Calculated properties

Within r²SCAN+rVV10, Ti-substituted HfO<sub>2</sub> with the tetragonal P42/nmc structure and an Ti cation fraction of 12.5% (on a (001) polar-phase template at -2% epitaxial strain, in its own energetically favored orientation, one Hf<sub>28</sub>Ti<sub>4</sub>O<sub>64</sub> quasirandom configuration) (remark: this method missed its lab check; the tetragonal cell is distorted, and is tetragonal only on average) is found to have a direction-averaged clamped-strain static permittivity of 32.6, a static ε<sub>zz</sub> at fixed strain (z along both the film normal and the fourfold axis) of 18.7, a lowest principal static κ at fixed strain of 18.6, an ε<sub>2</sub>^S (static, ε<sub>1</sub>^S ≤ ε<sub>2</sub>^S ≤ ε<sub>3</sub>^S, principal values) of 33.7 and a largest eigenvalue of the static dielectric tensor at fixed strain of 45.5. Ce-doped polar orthorhombic ZrO<sub>2</sub> (Pca2₁) with Ce on 9.38% of cation sites (cell and ions relaxed to zero stress, single Zr<sub>29</sub>Ce<sub>3</sub>O<sub>64</sub> SQS cell) was studied in DFT-HSE06, where its direction-averaged clamped-strain static permittivity equals 27.0, its ε<sub>11</sub>^S (static, a = long axis) equals 22.2, its static dielectric constant along b at fixed strain equals 28.4 and its ε<sub>c</sub> at fixed strain (static, polar axis) equals 30.4. Within r²SCAN+rVV10, monoclinic Hf<sub>0.5</sub>Zr<sub>0.5</sub>O<sub>2</sub> (P21/c) with La on 6.25% of its metal sites, 1.56% of its O sites vacant as charge compensation and an extra 1.56% vacant without it (cell and ions relaxed to zero stress, single Hf<sub>15</sub>Zr<sub>15</sub>La<sub>2</sub>O<sub>62</sub> SQS cell) (remark: not checked against measurements; the gap is narrow, which makes responses unsure) is found to have a direction-averaged clamped-strain static permittivity of 19.9, a mean high-frequency relative permittivity of 5.17, a lowest principal static κ at fixed strain of 16.5, an ε<sub>2</sub>^S (static, ε<sub>1</sub>^S ≤ ε<sub>2</sub>^S ≤ ε<sub>3</sub>^S, principal values) of 20.5 and a largest eigenvalue of the static dielectric tensor at fixed strain of 22.7. Within DFT (LDA), monoclinic P21/c-phase HfO<sub>2</sub> containing Zr on 75% of the cation sites, with the dopants filling one cation plane and then the adjacent one, normal to the polar phase's c axis (Zr<sub>24</sub>Hf<sub>8</sub>O<sub>64</sub> supercell, zero stress) is found to have a direction-averaged clamped-strain static permittivity of 19.0, a lowest principal static κ at fixed strain of 15.5, an ε<sub>2</sub>^S (static, ε<sub>1</sub>^S ≤ ε<sub>2</sub>^S ≤ ε<sub>3</sub>^S, principal values) of 19.7 and a largest eigenvalue of the static dielectric tensor at fixed strain of 21.7. Within r²SCAN+rVV10, Al,Si-codoped t-ZrO<sub>2</sub> (P42/nmc) with 6.25% Al and 3.12% Si on the cation sublattice and 1.56% of O sites vacant for charge compensation (cell and ions relaxed to zero stress, single Zr<sub>29</sub>Al<sub>2</sub>SiO<sub>63</sub> SQS cell) (remark: this method missed its lab check; the tetragonal cell is distorted, and is tetragonal only on average; the cell is held, and may deform if free) is found to have a direction-averaged clamped-strain static permittivity of 34.2, a lowest principal static κ at fixed strain of 21.1, an ε<sub>2</sub>^S (static, ε<sub>1</sub>^S ≤ ε<sub>2</sub>^S ≤ ε<sub>3</sub>^S, principal values) of 34.4 and a largest eigenvalue of the static dielectric tensor at fixed strain of 47.2. Within DFT-PBEsol, anatase-type TiO<sub>2</sub> containing 2 interstitial H and 2 Ti-site Al for every 8 formula units (energetically most favorable arrangement found, stress-free cell (P21), referred to ideal anatase axes with a ≤ b, mechanically clamped single-domain response at 0 K) (remark: the same calculation in r2SCAN+rVV10 missed its lab check) is found to have a mean static dielectric constant ε<sub>0</sub> of 30.2, a static dielectric tensor component ε<sub>aa</sub> of 37.0, a static dielectric tensor component ε<sub>bb</sub> of 37.0 and a c-axis static dielectric constant of 16.7. Within DFT-r2SCAN, Sc-doped monoclinic HfO<sub>2</sub> (P21/c) with Sc on 6.25% of cation sites and charge-compensating vacancies on 1.56% of O sites (on a (001) polar-phase template at +3% epitaxial strain, in its own energetically favored orientation, one Hf<sub>30</sub>Sc<sub>2</sub>O<sub>63</sub> quasirandom configuration) (remark: not checked against measurements) is found to have a direction-averaged clamped-strain static permittivity of 18.0, an ε<sub>zz</sub>(0) at fixed strain, z along the film normal, long and twofold axes perpendicular to z of 19.5, a mean high-frequency relative permittivity of 4.50, a lowest principal static κ at fixed strain of 15.6, an ε<sub>2</sub>^S (static, ε<sub>1</sub>^S ≤ ε<sub>2</sub>^S ≤ ε<sub>3</sub>^S, principal values) of 18.8 and a largest eigenvalue of the static dielectric tensor at fixed strain of 19.6. tetragonal P42/nmc ZrO<sub>2</sub> with Y substituting 6.25% of the cation sites and charge-compensating vacancies on 1.56% of the O sites (on a (111) polar-phase template at 0% epitaxial strain, in its own energetically favored orientation, one Zr<sub>30</sub>Y<sub>2</sub>O<sub>63</sub> quasirandom configuration) was studied in DFT (LDA) (remark: the same calculation in r2SCAN+rVV10 missed its lab check), where its direction-averaged clamped-strain static permittivity equals 36.5, its out-of-plane static permittivity at fixed strain, fourfold axis about 55° from the film normal equals 34.5, its lowest principal static κ at fixed strain equals 22.7, its ε<sub>2</sub>^S (static, ε<sub>1</sub>^S ≤ ε<sub>2</sub>^S ≤ ε<sub>3</sub>^S, principal values) equals 42.0 and its largest eigenvalue of the static dielectric tensor at fixed strain equals 44.6. Within r²SCAN+rVV10 with PBEsol's Born charges and ε∞, rutile TiO2 with 1 N for O and 1 F for O in 16 formula units (lowest arrangement found, stress-free, space group Fmm2, the ideal rutile cell's axes a ≤ b, single domain at 0 K and fixed strain) (remark: this method missed its lab check; functionals disagree over twofold along one direction; functionals disagree on how polar it is; the cell is polar, so this may be a frozen ferroelectric's response; undoped rutile TiO2 comes out much too soft) is found to have a mean static dielectric constant ε<sub>0</sub> of 610, a static dielectric tensor component ε<sub>aa</sub> of 700, a static dielectric tensor component ε<sub>bb</sub> of 700 and a c-axis static dielectric constant of 431. Within DFT-PBEsol, a rutile TiO<sub>2</sub> supercell of 16 formula units containing 1 titanium vacancy and 4 Ta substituting for Ti (lowest-energy configuration found, relaxed to zero stress, space group C2, ideal rutile axes with a ≤ b, single domain at 0 K and constant strain) (remark: the same calculation in r2SCAN+rVV10 missed its lab check; the rutile cell can't hold a distortion that may lower it; functionals disagree on whether it's polar; the cell is polar, so this may be a frozen ferroelectric's response; undoped rutile TiO2 comes out much too soft) is found to have a mean static dielectric constant ε<sub>0</sub> of 192, a static dielectric tensor component ε<sub>aa</sub> of 172, a static dielectric tensor component ε<sub>bb</sub> of 172 and a c-axis static dielectric constant of 232. Within DFT-HSE06, Mg-doped monoclinic Hf<sub>0.5</sub>Zr<sub>0.5</sub>O<sub>2</sub> (P21/c) with Mg on 6.25% of cation sites and charge-compensating vacancies on 3.12% of O sites (cell and ions relaxed to zero stress, single Hf<sub>15</sub>Zr<sub>15</sub>Mg<sub>2</sub>O<sub>62</sub> SQS cell) is found to have a direction-averaged clamped-strain static permittivity of 17.4, a lowest principal static κ at fixed strain of 15.3, an ε<sub>2</sub>^S (static, ε<sub>1</sub>^S ≤ ε<sub>2</sub>^S ≤ ε<sub>3</sub>^S, principal values) of 18.0 and a largest eigenvalue of the static dielectric tensor at fixed strain of 18.9. lanthanum- and scandium-doped Pca2_1 HfO<sub>2</sub> with the two dopants on 3.12% and 3.12% of the cation sites respectively and 1.56% of the O sites vacant for charge compensation (cell and ions relaxed to zero stress, single Hf<sub>30</sub>LaScO<sub>63</sub> SQS cell) was studied in DFT (LDA), where its direction-averaged clamped-strain static permittivity equals 21.6, its ε<sub>11</sub>^S (static, a = long axis) equals 19.6, its static dielectric constant along b at fixed strain equals 23.0 and its ε<sub>c</sub> at fixed strain (static, polar axis) equals 22.1. monoclinic (P21/c) HfO2 with Al on 6.25% of the cation sites and F on 3.12% of the anion sites (stress-free, one quasi-random Hf30Al2O62F2 cell) was studied in DFT-HSE06, where its direction-averaged clamped-strain static permittivity equals 17.0, its lowest principal static κ at fixed strain equals 14.3, its ε<sub>2</sub>^S (static, ε<sub>1</sub>^S ≤ ε<sub>2</sub>^S ≤ ε<sub>3</sub>^S, principal values) equals 17.7 and its largest eigenvalue of the static dielectric tensor at fixed strain equals 19.0. Within DFT-PBEsol, Hf<sub>0.5</sub>Zr<sub>0.5</sub>O<sub>2</sub> in the monoclinic P21/c structure, Sn content 6.25% of cation sites, uncompensated oxygen-vacancy content 1.56% of oxygen sites (cell and ions relaxed to zero stress, single Hf<sub>15</sub>Zr<sub>15</sub>Sn<sub>2</sub>O<sub>63</sub> SQS cell) (remark: not checked against measurements) is found to have a direction-averaged clamped-strain static permittivity of 20.2, a mean high-frequency relative permittivity of 5.26, a lowest principal static κ at fixed strain of 16.5, an ε<sub>2</sub>^S (static, ε<sub>1</sub>^S ≤ ε<sub>2</sub>^S ≤ ε<sub>3</sub>^S, principal values) of 21.0 and a largest eigenvalue of the static dielectric tensor at fixed strain of 23.0. polar orthorhombic (Pca21) Hf0.5Zr0.5O2 with Lu on 6.25% of the cation sites and compensating vacancies on 1.56% of the O sites ((001) film at -2% biaxial strain, one quasi-random Hf15Zr15Lu2O63 cell) was studied in DFT (LDA) (remark: not checked against measurements), where its direction-averaged clamped-strain static permittivity equals 21.5, its ε<sub>zz</sub>^S (static, z along the film normal) equals 23.6, its mean high-frequency relative permittivity equals 5.27, its ε<sub>11</sub>^S (static, a = long axis) equals 18.6, its static dielectric constant along b at fixed strain equals 22.4 and its ε<sub>c</sub> at fixed strain (static, polar axis) equals 23.6. silicon-doped ZrO<sub>2</sub>, monoclinic P21/c polymorph, 3.12% cation-site doping (cell and ions relaxed to zero stress, single Zr<sub>31</sub>SiO<sub>64</sub> SQS cell) was studied in DFT-r2SCAN, where its direction-averaged clamped-strain static permittivity equals 19.5, its lowest principal static κ at fixed strain equals 16.4, its ε<sub>2</sub>^S (static, ε<sub>1</sub>^S ≤ ε<sub>2</sub>^S ≤ ε<sub>3</sub>^S, principal values) equals 20.0 and its largest eigenvalue of the static dielectric tensor at fixed strain equals 22.1. Within DFT-r2SCAN, Mg-doped monoclinic HfO<sub>2</sub> (P21/c) with Mg on 3.12% of cation sites and charge-compensating vacancies on 1.56% of O sites (cell and ions relaxed to zero stress, single Hf<sub>31</sub>MgO<sub>63</sub> SQS cell) is found to have a direction-averaged clamped-strain static permittivity of 17.3, a lowest principal static κ at fixed strain of 14.5, an ε<sub>2</sub>^S (static, ε<sub>1</sub>^S ≤ ε<sub>2</sub>^S ≤ ε<sub>3</sub>^S, principal values) of 18.1 and a largest eigenvalue of the static dielectric tensor at fixed strain of 19.5. the perovskite modification of BaSnO<sub>3</sub> ((001) film at +1% biaxial strain, space group Fmmm, pseudocubic axes a ≤ b, single domain at 0 K and fixed strain) was studied in DFT (LDA) (remark: not checked against measurements; its symmetry isn't settled), where its mean static dielectric constant ε<sub>0</sub> equals 21.0, its static k value in the film thickness direction equals 19.3, its static dielectric tensor component ε<sub>aa</sub> equals 21.5, its static dielectric tensor component ε<sub>bb</sub> equals 22.2 and its c-axis static dielectric constant equals 19.3. Within DFT-PBEsol, tetragonal P42/nmc ZrO<sub>2</sub> with Ga substituting 6.25% of the cation sites and charge-compensating vacancies on 1.56% of the O sites (on a (111) polar-phase template at +2% epitaxial strain, in its own energetically favored orientation, one Zr<sub>30</sub>Ga<sub>2</sub>O<sub>63</sub> quasirandom configuration) (remark: the same calculation in r2SCAN+rVV10 missed its lab check; the tetragonal cell is distorted, and is tetragonal only on average; linear only in small fields) is found to have a direction-averaged clamped-strain static permittivity of 50.6, an out-of-plane static permittivity at fixed strain, fourfold axis about 55° from the film normal of 36.0, a lowest principal static κ at fixed strain of 20.6, an ε<sub>2</sub>^S (static, ε<sub>1</sub>^S ≤ ε<sub>2</sub>^S ≤ ε<sub>3</sub>^S, principal values) of 48.9 and a largest eigenvalue of the static dielectric tensor at fixed strain of 82.3. titanium-doped Hf<sub>0.5</sub>Zr<sub>0.5</sub>O<sub>2</sub>, monoclinic P21/c polymorph, 37.5% cation-site doping (cell and ions relaxed to zero stress, single Ti<sub>12</sub>Hf<sub>10</sub>Zr<sub>10</sub>O<sub>64</sub> SQS cell) was studied in r²SCAN+rVV10, where its direction-averaged clamped-strain static permittivity equals 24.8, its lowest principal static κ at fixed strain equals 17.8, its ε<sub>2</sub>^S (static, ε<sub>1</sub>^S ≤ ε<sub>2</sub>^S ≤ ε<sub>3</sub>^S, principal values) equals 25.0 and its largest eigenvalue of the static dielectric tensor at fixed strain equals 31.6. monoclinic (P21/c) HfO2 with Sn on 3.12% of the cation sites and uncompensated vacancies on 1.56% of the O sites (stress-free, one quasi-random Hf31SnO63 cell) was studied in DFT-r2SCAN (remark: not checked against measurements), where its direction-averaged clamped-strain static permittivity equals 18.4, its mean high-frequency relative permittivity equals 4.66, its lowest principal static κ at fixed strain equals 15.2, its ε<sub>2</sub>^S (static, ε<sub>1</sub>^S ≤ ε<sub>2</sub>^S ≤ ε<sub>3</sub>^S, principal values) equals 19.2 and its largest eigenvalue of the static dielectric tensor at fixed strain equals 20.6. Ce-doped polar orthorhombic Hf<sub>0.5</sub>Zr<sub>0.5</sub>O<sub>2</sub> (Pca2₁) with Ce on 6.25% of cation sites ((111)-oriented film at +1% biaxial strain, single Hf<sub>15</sub>Zr<sub>15</sub>Ce<sub>2</sub>O<sub>64</sub> special quasirandom structure) was studied in DFT (LDA) (remark: not checked against measurements), where its direction-averaged clamped-strain static permittivity equals 25.0, its ε<sub>zz</sub>^S (static, z along the film normal) equals 24.4, its mean high-frequency relative permittivity equals 5.50, its ε<sub>11</sub>^S (static, a = long axis) equals 21.8, its static dielectric constant along b at fixed strain equals 27.3 and its ε<sub>c</sub> at fixed strain (static, polar axis) equals 26.0. Within DFT-PBEsol, RP-structured Ba<sub>3</sub>Ti<sub>2</sub>O<sub>7</sub> ((001) film at 0% biaxial strain, space group Fmm2, the ideal Ruddlesden-Popper cell's axes a ≤ b, single domain at 0 K and fixed strain) (remark: the same calculation in r2SCAN+rVV10 missed its lab check; functionals disagree on how polar it is; the cell is polar, so this may be a frozen ferroelectric's response) is found to have a mean static dielectric constant ε<sub>0</sub> of 57.5, a static k value in the film thickness direction of 28.7, a static dielectric tensor component ε<sub>aa</sub> of 71.9, a static dielectric tensor component ε<sub>bb</sub> of 71.9 and a c-axis static dielectric constant of 28.7. monoclinic (P21/c) Hf0.5Zr0.5O2 with uncompensated vacancies on 3.12% of the O sites (clamped to the polar phase's (111) plane at +2% biaxial strain, in its own lowest orientation, one quasi-random Hf16Zr16O62 cell) was studied in DFT-r2SCAN (remark: not checked against measurements), where its direction-averaged clamped-strain static permittivity equals 20.4, its static permittivity normal to the film at fixed strain, with its long axis at about 55° to the film's normal, its twofold axis at about 55° to the film's normal and the normal within its obtuse angle equals 21.1, its mean high-frequency relative permittivity equals 5.29, its lowest principal static κ at fixed strain equals 17.4, its ε<sub>2</sub>^S (static, ε<sub>1</sub>^S ≤ ε<sub>2</sub>^S ≤ ε<sub>3</sub>^S, principal values) equals 21.5 and its largest eigenvalue of the static dielectric tensor at fixed strain equals 22.3.